Calculated properties

Pb6SSe3Te2 [P4mm], neutral selenium antisite on the tellurium site (site 1 of 2), 24-atom cell by HSE06 hybrid DFT => computed largest energy gap near the Fermi level 0.800 eV, computed HOMO-LUMO energy gap ΔEHL 0.800 eV
SrAgBiSe3 [P21/m] by evGW@r²SCAN => computed largest energy gap near the Fermi level 1.716 eV, computed HOMO-LUMO energy gap ΔEHL 1.716 eV
YGe2NbO8 [I-4m2], antimony dopant on a germanium site (site 1 of 2), 1 in 6 by HSE06 hybrid DFT (remark: doubtful: the run may have ended in a false, metastable or unconverged electronic or spin state) => computed largest energy gap near the Fermi level 2.157 eV, total magnetization of the cell 0.500 μB, maximum spin magnetic moment on a single atom 0.169 μB
ordered In0.25Ga0.5Al0.25Sb [I-42m] by DD-RSH-CAM => computed largest energy gap near the Fermi level 0.773 eV, computed HOMO-LUMO energy gap ΔEHL 0.773 eV
ordered CdS0.25Se0.25Te0.5 [Pmm2] by HSE06@PBE => computed largest energy gap near the Fermi level 1.300 eV, computed HOMO-LUMO energy gap ΔEHL 1.300 eV
orthorhombic perovskite scandium aluminate by DD-PBE0 => computed largest energy gap near the Fermi level 7.318 eV, computed HOMO-LUMO energy gap ΔEHL 7.318 eV
HfZr2S4Se2 [P-3m1], neutral selenium antisite on the sulfur site (next to 3 Zr), 36-atom cell by rVV10 => computed largest energy gap near the Fermi level 0.459 eV, computed HOMO-LUMO energy gap ΔEHL 0.459 eV
BaBiBO4 [P-1], neutral B vacancy, 28-atom cell by HSE06 hybrid DFT => computed largest energy gap near the Fermi level 2.591 eV, computed HOMO-LUMO energy gap ΔEHL 2.591 eV, total magnetization of the cell 1 μB, maximum spin magnetic moment on a single atom 0.702 μB
ordered GaP0.875As0.125 [Fmm2] by HSEsol => computed largest energy gap near the Fermi level 2.101 eV, computed HOMO-LUMO energy gap ΔEHL 2.101 eV
β-beryllium oxide, platinum dopant on a beryllium site, 6.25% Pt by B3LYP (remark: doubtful) => computed largest energy gap near the Fermi level 2.424 eV [measured: undoped BeO (P63mc): band gap 10.6 eV]
Rb2CrF5 [P4/mmm] by HSEsol => computed largest energy gap near the Fermi level 5.051 eV, computed HOMO-LUMO energy gap ΔEHL 5.051 eV, maximum spin magnetic moment on a single atom 2.534 μB
MnAlSi [I4mm] by AM05 => computed largest energy gap near the Fermi level 0.434 eV, computed HOMO-LUMO energy gap ΔEHL 0.434 eV